Simulation summary

Na₃Pb₂Cl₇ (space group Cm) by GGA-PBEsol => D_calc 4.07 g/cm^3
Na₃O(NO₂) (space group Cmm2) by r2SCAN, of the electrons alone => real part of the refractive index 1.811, optical anisotropy Δn 0.269
KLiIn₂Sb₂ (space group P3m1) by r2SCAN, averaged at 300 K => mean hole effective mass m_h* 0.30 m_0
K₂PdCl₄ (space group P4/mmm) by r²SCAN => ion-clamped dielectric constant 2.74
CuBe2BS4 (space group Pmn21), temperature: 300, bands: hse06, carriers: holes, doping: 19 by r2SCAN's bands fitted to HSE06's (with spin-orbit coupling) => E_g used (HSE06+SOC) 3.65 eV
Li₄InB₂ (space group P3̄m1) by a learned potential, on a structure that the potential relaxed and DFT didn't => volume after relaxation with a machine-learning interatomic potential instead of DFT 15.08 A^3/atom, E_f (MLIP energy and geometry, not DFT-relaxed) -0.121 eV atom⁻¹, MLIP energy above competing phases (MLIP-relaxed structure, no DFT relaxation) 137 meV/atom
Sm₂TlGe₂ (space group P4/mbm) by PBEsol, Reuss's bound at 300 K => PBEsol Reuss bulk modulus K_R at room temperature 68 GPa
LiIn₂SbSe₂ (space group I4̄m2) by r2SCAN+rVV10, averaged at 300 K => mean hole effective mass m_h* 0.46 m_0
Sn2(BF4)Cl3 (space group P31m) by r2SCAN+rVV10 => atomic volume 18.6 A^3/atom
Na₂(NO₂)(NO₃) (space group P1) by r²SCAN => D_calc 2.21 g/cm^3, decomposition energy ΔE_d (compound minus competing phases) 28 meV/atom, cohesion energy 3.84 eV atom⁻¹
Li₂SnF₄ (space group C2/m) by r2SCAN+rVV10, calibrated => ¹¹⁹Sn isomer shift 1.78 mm/s
CdSiSe₃ (space group I4̄2d) by r²SCAN => atomic volume 27.2 A^3/atom
LiI₃·2H₂O (space group P1) by HSE => calculated band gap 2.50 eV
Heusler ScPd₂In (space group Fm3̄m), wavelength: 633, thickness: 10 by GGA-PBEsol => lowest plasma energy E_p over electric-field directions 5.76 eV, spectral reflectance at 633 nm 39 %, plasmonic FOM (−Re ε/Im ε) at 633 nm 0.21, color coordinate L* 66, a* (CIE 1976 L*a*b*) 0.00, b* color value (+ yellow, − blue) -1
KAl₂Ge (space group P4/nmm) by r²SCAN => calculated band gap 0.00 eV
TiSiAs (space group P4/nmm) by r²SCAN => atomic volume 15.7 A^3/atom
TlTaF6 (space group R-3) by r²SCAN => ΔH_f -3.20 eV atom⁻¹
Sr₂ThMn₂As₄ (space group C2/m) by r²SCAN => D_calc 5.89 g/cm^3, decomposition energy ΔE_d (compound minus competing phases) 53 meV/atom, cohesion energy 4.23 eV atom⁻¹
SrPtS (space group Cmc21) by r²SCAN => atomic volume 24.6 A^3/atom
KNa₂(IO₃)₃ (space group P3c1) by r²SCAN => ion-clamped dielectric constant 3.24, lowest zone-centre optical mode frequency 40 cm-1, highest zone-centre phonon wavenumber with the longitudinal-optical (LO) correction 818 cm-1, average frequency of the IR-active modes 125 cm-1
Ca₂As (space group I4/mmm) by r2SCAN+rVV10 => atomic volume 26.9 A^3/atom
Ba₃Al₂Sn₂ (space group Immm) by GGA-PBEsol => electrical resistivity at 300 K 88.8 μΩ-cm
Be3B3C3N (space group P63/mmc), temperature: 300 by Boltzmann equation in PET-MAD, on a structure that the potential relaxed and DFT didn't => average lattice thermal conductivity at room temperature from the Boltzmann transport equation with a machine-learned potential 63.88 W m-1 K-1, average lattice thermal conductivity without isotope scattering at room temperature from the Boltzmann transport equation with a machine-learned interatomic potential 66.10 W m-1 K-1, MLIP-predicted mean relative line width of the phonon modes at room temperature from the Peierls-Boltzmann equation 0.5 %, off-diagonal fraction κ_OD/κ_L at room temperature (phonon Boltzmann transport, MLFF) 1 %, proportion of heat-carrying phonon scattering due to 4-phonon interactions at room temperature (Peierls-Boltzmann equation, machine-learning force field) 3 %, phonon mean-free-path at a normalised accumulated thermal conductivity of 0.5 at room temperature (Peierls–Boltzmann equation, ML interatomic potential) 83.9 nm
HfSeS₂ (space group P1̄) by a calculation of effective masses (r2SCAN on HSE06+D3's structure, without spin-orbit coupling) => mean hole effective mass m_h* 1.00 m_0, m*_DOS,e 1.33 m_0, minimum directional electron effective mass 0.08 m_0, largest principal value of the conduction-band effective mass tensor 12.96 m_0, splitting between the lowest and next conduction bands at the conduction band minimum 0.26 eV, density of states effective mass of holes m_dh 1.99 m_0
KTlWO₄ (space group C2/m) by r2SCAN+rVV10 => atomic volume 18.4 A^3/atom
LaZnPO (space group R-3m) by r²SCAN => D_calc 5.64 g/cm^3, decomposition energy ΔE_d (compound minus competing phases) -110 meV/atom, cohesion energy 5.00 eV atom⁻¹
cubic perovskite CsCaF₃ by r²SCAN => total magnetic moment per atom 0.00 μB/atom
PI3 (space group P63cm), start: r²SCAN by G₀W₀@r2SCAN => smallest direct energy gap from single-shot GW with r²SCAN orbitals and eigenvalues 3.38 eV, minimum direct gap minus fundamental gap from G0W0 on top of r2SCAN 0.10 eV
ZrSiP (space group Pnma) by GGA-PBEsol => D_calc 5.08 g/cm^3, density of states at the Fermi level 0.64 per eV per atom
Pd₅HgP (space group P4/mmm) by r²SCAN => atomic volume 15.7 A^3/atom
Cu₈P (space group I4/mmm) by a learned potential, quasi-harmonic to first order, on a structure that the potential relaxed and DFT didn't => average linear thermal expansion coefficient at room temperature (machine-learning potential) 18.6 10⁻⁶/K, thermodynamic Grüneisen parameter at room temperature computed with a machine-learned interatomic potential 2.38, thermal pressure coefficient αK_T at room temperature (MLIP) 7.95 MPa/K, lattice thermal expansion coefficient (1/a)(da/dT) at room temperature with an ML potential 16.3 10⁻⁶/K, α_b (300 K, MLIP) 16.3 10⁻⁶/K, linear thermal expansion coefficient α_c at room temperature calculated with a machine learning interatomic potential 23.1 10⁻⁶/K
KI₅O₁₂ (space group C2) by r²SCAN => static relative permittivity 19.6